DFT results

Within r2SCAN+rVV10, Ta<sub>5</sub>W<sub>4</sub>Sb<sub>3</sub> [P4<sub>2</sub>/mmc] is found to have a net spin moment of 0.00 Bohr magnetons per atom.

K<sub>2</sub>TlGaSn<sub>4</sub> [Cc] was studied in r2SCAN meta-GGA, where its elastic shear modulus equals 25 GPa and its Young modulus equals 59 GPa.

Within r2SCAN+rVV10, ordered Na<sub>0.5</sub>Li<sub>0.5</sub>Sb [P2<sub>1</sub>/c] is found to have a V/N of 26.8 Å3/atom.

AlSbO<sub>4</sub> [Cmmm] (temperature: 300) was studied in HSE06 hybrid DFT, where its κ<sub>L</sub> along c at room temperature (HSE06, phonon BTE) equals 58.29 W/mK.

Ca2Hg11Pb5 [P3m1] was studied in DFT (PBEsol), where its electron-phonon-coupling-weighted log-average phonon energy equals 3.0 meV, its London magnetic penetration depth of the defect-free crystal equals 73 nm, its clean-limit coherence length equals 130 nm, its superconducting gap variation over the Fermi surface equals 38 % and its electron–phonon coupling constant times mean square phonon energy equals 32 meV².

ferrotapiolite (FeTa<sub>2</sub>O<sub>6</sub>) was studied in r2SCAN+U, where its ΔE<sub>f</sub> equals -2.87 eV per atom.

Within r2SCAN+U, TbBiV<sub>2</sub>W<sub>2</sub>O<sub>12</sub> [P2<sub>1</sub>] is found to have a B<sub>0</sub> of 146 GPa.

YScTe<sub>2</sub>S<sub>2</sub> [P1] was studied in r2SCAN meta-GGA, where its elastic shear modulus equals 25 GPa and its Young modulus equals 62 GPa.

an ordered Cu<sub>2</sub>Te<sub>2.5</sub>Se<sub>0.5</sub>(201) slab [Pmmn] was studied in r2SCAN meta-GGA, where its vacuum work function equals 5.11 eV.

Al<sub>2</sub>O<sub>3</sub> [Cm] was studied in r2SCAN meta-GGA, where its crystallographic density D<sub>x</sub> equals 3.41 g/cm3, its formation energy ΔE<sub>cp</sub> relative to the most competing phases equals 37 meV/atom and its crystal binding energy relative to isolated atoms equals 6.41 eV per atom. Measurements on Al2O3 (phase not stated) find a density of 3.98 g/cm³ and a cohesive energy of 734.05 kcal/mol (enthalpy of atomisation at 298.15 K).

In<sub>4</sub>PbBi<sub>3</sub> [P4mm] was studied in r2SCAN+rVV10, where its V/N equals 30.0 Å3/atom.

a B<sub>2</sub>O<sub>3</sub>NH<sub>3</sub>(001) slab [P2<sub>1</sub>] was studied in r2SCAN+rVV10, where its surface energy σ equals 0.17 J/m².

ZnBe<sub>4</sub>Te<sub>5</sub> [R3m] was studied in HSE06 hybrid DFT, where its theoretical energy gap equals 2.30 eV.

Within Meep, on r2SCAN with the gap of HSE06, Rb<sub>2</sub>GdYS<sub>4</sub> [R-3m] is found to have an extinction ratio of the wire grid at 193 nm of 28.7 dB and an optical transmission through the wire-grid polarizer (WGP) at 193 nm of 27 %.

HfC [P6<sub>3</sub>/mmc] was studied in r2SCAN meta-GGA, where its net spin moment equals 0.00 Bohr magnetons per atom.

Within r2SCAN meta-GGA, Cu5Al9TiS20 [R-3m] (wavelength: 555, thickness: 200) is found to have a b* of -4, a chroma in the L*a*b* color space of 5, a flat-surface solar absorptance of 71 %, a light transmittance τ<sub>v</sub> of a layer of thickness 200 nm under daylight illumination of 10 %, a spectral width of the hyperbolic region of 0.00 eV and a variation of reflectance R with polarisation at 555 nm of 3 points.

alpha-Zn<sub>3</sub>P<sub>2</sub> [P4<sub>2</sub>/nmc] was studied in r2SCAN meta-GGA, where its ΔE<sub>f</sub> equals -0.28 eV per atom. Experimentally, Zn3P2 (P42/nmc) has a formation enthalpy of -165.3 kJ/mol, or -0.34271 eV/atom (298 K).

Within at 0 K, r2SCAN, TbInF4 [Cm] is found to have a largest clamped electro-optic coefficient of 15.17 pm/V, a max. n³r^S/ε (ε parallel to the field) of 7.13 pm/V and a maximum clamped electro-optic figure of merit n³r of 109.5 pm/V.

LaBiTe [P4/nmm] was studied in r2SCAN meta-GGA, where its ΔE<sub>f</sub> equals -1.42 eV per atom.

chalcopyrite MgSiN<sub>2</sub> [I-42d] (temperature: 300, grain: 20) was studied in HSE06 hybrid DFT, where its lattice thermal conductivity along the most conductive direction at room temperature from the Boltzmann transport equation with HSE06 equals 65.80 W/mK, its direction-averaged LTC in the isotopically pure limit at room temperature (phonon BTE at the HSE06 level) equals 67.43 W/mK, its relative contribution of four-phonon processes to the scattering of heat-carrying modes at room temperature, from the Boltzmann transport equation with HSE06 equals 1.9 %, its mean free path above which phonons carry half of the heat at room temperature (Boltzmann transport, HSE06) equals 123.8 nm, its κ<sub>L</sub> along a at room temperature (HSE06, BTE) equals 65.80 W/mK and its HSE06 phonon thermal conductivity in the b direction at room temperature from Boltzmann transport theory equals 65.80 W/mK. As measured, MgSiN2 (Pna21) has a thermal conductivity of 23 W/(m K) (ceramic, 300 K).

Within r2SCAN meta-GGA, Bi<sub>2</sub>Mg<sub>4</sub>O<sub>9</sub> [P-3c1] is found to have an a-axis lattice thermal conductivity at room temperature (r2SCAN, phonon BTE) of 7.49 W/mK, a κ<sub>lat</sub>,b (300 K, BTE, r2SCAN) of 7.49 W/mK, a lattice thermal conductivity along the c axis at room temperature (BTE, r2SCAN) of 9.07 W/mK, a cutoff MFP giving half of the total lattice thermal conductivity at room temperature by the BTE with the r2SCAN meta-GGA of 95.0 nm, a κ<sub>L</sub> (avg., isotopically pure, 300 K, r2SCAN-BTE) of 8.09 W/mK and a 4-phonon to total scattering rate ratio for heat-carrying modes (phonon BTE, r2SCAN, 300 K) of 3.0 %.

Within r2SCAN meta-GGA, LiAlGe [P4/nmm] is found to have a B<sub>0</sub> of 47 GPa.

Within a model fitted to full electron-phonon transport (PBEsol, on bands fitted to HSE06's), BN [P-6m2] (carriers: holes) is found to have an optimised power factor S²σ for hole doping (directional mean, model calibrated on full matrix elements) of 230 μW/(cm K²).

Within r2SCAN+rVV10, Rb3Cd7TlIn3Sb13 [Cm] is found to have a ΔE<sub>f</sub> of -0.25 eV per atom.

Within r2SCAN meta-GGA, Ti<sub>4</sub>NbCN<sub>4</sub> [P6<sub>3</sub>mc] is found to have a ΔE<sub>f</sub> of -1.66 eV per atom.

MgSe<sub>2</sub>O<sub>5</sub> [Pbcn] was studied in r2SCAN+rVV10, where its crystallographic density D<sub>x</sub> equals 4.14 g/cm3, its formation energy ΔE<sub>cp</sub> relative to the most competing phases equals -36 meV/atom and its crystal binding energy relative to isolated atoms equals 4.15 eV per atom.

CaAl<sub>2</sub>O<sub>4</sub> [P6<sub>3</sub>mc] was studied in an optimally tuned hybrid (PBE-based), where its theoretical lowest direct band gap minus fundamental band gap from the optimally tuned hybrid equals 0.00 eV, its tuned short-range exact-exchange admixture equals 37.3 % and its quadratic spread of the Wannier function used to tune the functional equals 4.18 Å².

Within r2SCAN meta-GGA, K3PtIn [P-6m2] is found to have a crystallographic density D<sub>x</sub> of 2.99 g/cm3, a formation energy ΔE<sub>cp</sub> relative to the most competing phases of 37 meV/atom and a crystal binding energy relative to isolated atoms of 2.36 eV per atom.

ZnIn<sub>4</sub>ON<sub>4</sub> [R3m] was studied in r2SCAN+rVV10, where its V/N equals 14.8 Å3/atom.

Within r2SCAN meta-GGA, KMn<sub>4</sub>As<sub>3</sub> [P4/mmm] is found to have a net spin moment of 0.00 Bohr magnetons per atom.

Hf<sub>5</sub>N<sub>4</sub> [P-3m1] was studied in r2SCAN meta-GGA, where its net spin moment equals 0.00 Bohr magnetons per atom.

Within r2SCAN+U, Cu<sub>3</sub>O<sub>4</sub> [P2<sub>1</sub>/c] is found to have a V/N of 10.9 Å3/atom.